First-principles data

compound, space group, case, method, remark, result
cubic LiNaO8V4, F-43m, -, AM05, -, density of states within about 0.4 eV of the Fermi level 0.648 states/eV per atom; spin polarisation near the Fermi level 76.76 %; largest spin moment on one atom 1.328 μB
orthorhombic MoO6Re, Cmmm, +0.75% equibiaxial strain in (100), DFT (PBE), doubtful, density of states within about 0.4 eV of the Fermi level 0.225 states/eV per atom
monoclinic Ir4Si4Ta2TiZr, Pm, "-3% biaxial strain parallel to (001), zero out-of-plane strain", r²SCAN+rVV10, -, density of states within about 0.4 eV of the Fermi level 0.450 states/eV per atom
monoclinic N3Nb2Ti, C2/c, -, PW91, -, density of states within about 0.4 eV of the Fermi level 0.448 states/eV per atom
rhombohedral AgIr8La3, R3m, -, DFT (PBE), -, density of states within about 0.4 eV of the Fermi level 0.756 states/eV per atom
orthorhombic C3Ge4Si7, Imm2, 5 GPa, DFT (PBEsol), -, density of states within about 0.4 eV of the Fermi level 0.129 states/eV per atom
orthorhombic Pd3V, Fmmm, -, DFT-LDA, -, density of states within about 0.4 eV of the Fermi level 0.934 states/eV per atom; largest spin moment on one atom 0.709 μB
tetragonal Cl2Co2S5Sr3, I4/mmm, -, rev-vdW-DF2, doubtful, density of states within about 0.4 eV of the Fermi level 0.566 states/eV per atom
monoclinic AsCN4Ta6, Pm, +2% [100] uniaxial strain, revPBE, -, density of states within about 0.4 eV of the Fermi level 0.207 states/eV per atom
hexagonal CuHf5Sn3, P63/mcm, -, WC, -, density of states within about 0.4 eV of the Fermi level 0.707 states/eV per atom
trigonal C4Ge4Si5Sn3, P3m1, -, MS2, -, density of states within about 0.4 eV of the Fermi level 0.132 states/eV per atom
monoclinic S5SeSn4Te2, Cm, +4.5% equibiaxial strain in (010), DFT (PBE), "doubtful: the average over energy may be far from the value at the Fermi level itself, and can even change the other way", density of states within about 0.4 eV of the Fermi level 0.174 states/eV per atom
tetragonal HfS8Sn3, P4/mmm, 5 GPa, DFT (PBEsol), -, density of states within about 0.4 eV of the Fermi level 0.605 states/eV per atom
hexagonal copper monoselenide, -, -, revTPSS, -, density of states within about 0.4 eV of the Fermi level 0.339 states/eV per atom
trigonal ReS2Se6W3, P3m1, -, PBE+D3(BJ), -, density of states within about 0.4 eV of the Fermi level 0.246 states/eV per atom
trigonal Mo2SSe7Sn2, P3m1, -1.6% equibiaxial strain in (11-20), DFT-LDA, -, density of states within about 0.4 eV of the Fermi level 0.386 states/eV per atom